{"compound": "CsNb6P3S6", "space_group": "P-62m", "method": "r2SCAN+rVV10", "surface energy weighted by Wulff facet area fractions [J/m2]": 0.68, "dominant facet family's share of the equilibrium crystal shape (ECS) area [%]": 61, "Wulff shape flatness": 3.57, "elongation ratio of the Wulff shape": 1, "sphericity of the equilibrium crystal shape": 0.72, "formation energy ΔE_f for a 5 nm crystallite [eV atom⁻¹]": -1.141}
{"compound": "B₃HScTa", "space_group": "#166", "method": "r2SCAN", "surface energy weighted by Wulff facet area fractions [J/m2]": 1.22, "dominant facet family's share of the equilibrium crystal shape (ECS) area [%]": 61, "Wulff shape flatness": 3.77, "elongation ratio of the Wulff shape": 1, "sphericity of the equilibrium crystal shape": 0.70, "formation energy ΔE_f for a 5 nm crystallite [eV atom⁻¹]": -0.677}
{"compound": "B₈HfNb₂Sn₂Ti₂", "space_group": "#187", "method": "r2SCAN", "surface energy weighted by Wulff facet area fractions [J/m2]": 0.58, "dominant facet family's share of the equilibrium crystal shape (ECS) area [%]": 83, "Wulff shape flatness": 9.01, "elongation ratio of the Wulff shape": 1, "sphericity of the equilibrium crystal shape": 0.46}
{"compound": "ZrSi", "space_group": "Cmcm", "method": "r2SCAN", "surface energy weighted by Wulff facet area fractions [J/m2]": 1.32, "dominant facet family's share of the equilibrium crystal shape (ECS) area [%]": 53, "Wulff shape flatness": 1.52, "elongation ratio of the Wulff shape": 1.01, "sphericity of the equilibrium crystal shape": 0.84, "formation energy ΔE_f for a 5 nm crystallite [eV atom⁻¹]": -0.722}
{"compound": "HNdRuSi", "space_group": "#129", "system": "face: (0 0 1)", "method": "r2SCAN", "surface energy weighted by Wulff facet area fractions [J/m2]": 1.49, "dominant facet family's share of the equilibrium crystal shape (ECS) area [%]": 28, "Wulff shape flatness": 1.5, "elongation ratio of the Wulff shape": 1, "sphericity of the equilibrium crystal shape": 0.93, "formation energy ΔE_f for a 5 nm crystallite [eV atom⁻¹]": -0.644}
{"compound": "ErZn₂", "space_group": "#74", "method": "r2SCAN", "surface energy weighted by Wulff facet area fractions [J/m2]": 1.29, "dominant facet family's share of the equilibrium crystal shape (ECS) area [%]": 37, "Wulff shape flatness": 1.16, "elongation ratio of the Wulff shape": 1.09, "sphericity of the equilibrium crystal shape": 0.94, "formation energy ΔE_f for a 5 nm crystallite [eV atom⁻¹]": -0.259}
{"compound": "AlO₆TaZr", "space_group": "#150", "method": "r2SCAN", "surface energy weighted by Wulff facet area fractions [J/m2]": 1.53, "dominant facet family's share of the equilibrium crystal shape (ECS) area [%]": 44, "Wulff shape flatness": 1, "elongation ratio of the Wulff shape": 1.12, "sphericity of the equilibrium crystal shape": 0.96, "formation energy ΔE_f for a 5 nm crystallite [eV atom⁻¹]": -3.223}
{"compound": "Cs2Ba3Au18", "space_group": "R-3m", "method": "r2SCAN+rVV10", "surface energy weighted by Wulff facet area fractions [J/m2]": 0.36, "dominant facet family's share of the equilibrium crystal shape (ECS) area [%]": 67, "Wulff shape flatness": 4.32, "elongation ratio of the Wulff shape": 1, "sphericity of the equilibrium crystal shape": 0.66, "formation energy ΔE_f for a 5 nm crystallite [eV atom⁻¹]": -0.290}
{"compound": "ZnSe (zinc selenide)", "space_group": "#143", "method": "r2SCAN+rVV10", "surface energy weighted by Wulff facet area fractions [J/m2]": 0.51, "Wulff shape flatness": 1, "formation energy ΔE_f for a 5 nm crystallite [eV atom⁻¹]": -0.696, "expt.": "ZnSe (F-43m): surface energy = 0.6 J/m² ((110) face, fracture energy, fracture experiments)"}
{"compound": "CsTb7Ni4Cu12Si14As2", "space_group": "P4/mmm", "method": "r2SCAN", "surface energy weighted by Wulff facet area fractions [J/m2]": 0.68, "dominant facet family's share of the equilibrium crystal shape (ECS) area [%]": 68, "Wulff shape flatness": 4.37, "elongation ratio of the Wulff shape": 1, "sphericity of the equilibrium crystal shape": 0.66, "formation energy ΔE_f for a 5 nm crystallite [eV atom⁻¹]": -0.529}
{"compound": "GeO₆Ta₂", "space_group": "#15", "method": "r2SCAN+rVV10", "surface energy weighted by Wulff facet area fractions [J/m2]": 0.87, "dominant facet family's share of the equilibrium crystal shape (ECS) area [%]": 40, "Wulff shape flatness": 1.77, "elongation ratio of the Wulff shape": 1.09, "sphericity of the equilibrium crystal shape": 0.86, "formation energy ΔE_f for a 5 nm crystallite [eV atom⁻¹]": -2.633}
{"compound": "BaAl₂Si₂O₈ (barium aluminosilicate)", "space_group": "#147", "method": "r2SCAN", "surface energy weighted by Wulff facet area fractions [J/m2]": 0.84, "dominant facet family's share of the equilibrium crystal shape (ECS) area [%]": 69, "Wulff shape flatness": 1.54, "elongation ratio of the Wulff shape": 1, "sphericity of the equilibrium crystal shape": 0.83, "formation energy ΔE_f for a 5 nm crystallite [eV atom⁻¹]": -3.161}